First-principles data

Compound  Space group  Functional  Minimum rhodium–indium bond distance d_min [Å]  Minimum chromium–rhodium bond distance d_min [Å]
CrRh6In5  Cmmm  r²SCAN  2.70  2.74